DFT results

amorphous HfO2 with 6.7 OH per nm², C atom (in CH3; bonded to 3 H, and to O of the surface) of reacted CH2 (turned into CH3 (with H from the slab, on O)), coverage 0.84 per nm²; PBEsol ΔSCF on r2SCAN+rVV10 geometries (remark: its lab check passed, but had no case like this; one small patch, and a learned potential made the glass; other products may be lower); E_B(C 1s) (adsorbate-free surface E_vac = 0, calibrated to one experimental line): 290.45 eV
α-cristobalite SiO2(101) with 4.9 single silanols per nm², C atom (in C6H14NSi; bonded to 2 H and 2 C; one of 2 alike) of the adsorbed product of the step O-H* + SiMe3(NC4H8) → O-SiMe2(NC4H8)* + CH4, coverage 0.61 per nm²; r2SCAN ΔSCF on r2SCAN+rVV10 geometries (remark: its lab check passed, but had no case like this; the product may have lower forms); E_B(C 1s) (adsorbate-free surface E_vac = 0, calibrated to one experimental line): 290.41 eV
bare α-Al2O3 (0001) substrate, C atom (in C4H10Ga; bonded to 3 H and C; C-C 1.53 Å) of reacted GaEt3 (split into C4H10Ga (on Al and O) and C2H5 (on Al)), adsorbate coverage of 0.73 per nm²; r2SCAN ΔSCF on r2SCAN+rVV10 geometries (remark: its lab check passed, but had no case like this; other products may be lower); E_B(C 1s) (adsorbate-free surface E_vac = 0, calibrated to one experimental line): 290.97 eV
Ru(0001), with a quarter layer of O in hcp hollows (2×2), C atom (bonded to H and 2 C) of intact adsorbed hexafluoroacetylacetone (enol), coverage 0.99 per nm²; RPBE ΔSCF on r2SCAN+rVV10 geometries (remark: its lab check passed, but had no case like this); E_B(C 1s) (E_F = 0, calibrated to one experimental line): 284.12 eV
clean Mo(110) surface, C atom (in C2H6N; bonded to 3 H and N; one of 2 alike) of the adsorbed product of the step Ti(NMe2)4 → Ti(NMe2)3* + NMe2*, adsorbate coverage of 0.89 per nm²; RPBE ΔSCF on r2SCAN+rVV10 geometries (remark: its lab check passed, but had no case like this; the product may have lower forms); E_B(C 1s) (E_F = 0, calibrated to one experimental line): 285.43 eV
0.25 ML O(fcc)/Ir(111)-(2×2), C atom (in C5MoO5; bonded to O and Mo; C-O 1.14 Å, C-Mo 2.00 Å; one of 2 alike) of reacted Mo(CO)6 (split into C5MoO5 (on Ir and O) and CO (on Ir)), adsorbate coverage of 0.98 per nm²; r2SCAN ΔSCF on r2SCAN+rVV10 geometries (remark: its lab check passed, but had no case like this; other products may be lower); E_B(C 1s) (E_F = 0, calibrated to one experimental line): 285.68 eV
(2×1)-reconstructed Si(100) surface with each dimer atom capped by one F, C atom (in CH3; bonded to 3 H, and to Si of the surface) of reacted InMe3 (split into C2H6FIn (with F from the slab, with no bond to the surface) and CH3 (on Si)), adsorbate coverage of 0.85 per nm²; PBEsol ΔSCF on r2SCAN+rVV10 geometries (remark: its lab check passed, but had no case like this; other products may be lower); E_B(C 1s) (adsorbate-free surface E_vac = 0, calibrated to one experimental line): 290.07 eV
m-phase HfO2(001) contacted on both sides by TaC(001), mean line of the regular C atoms inside the electrode in a stack; r2SCAN ΔSCF (remark: one small model of the interface); E_B(C 1s) relative to E_F, calibrated to one measured peak: 283.01 eV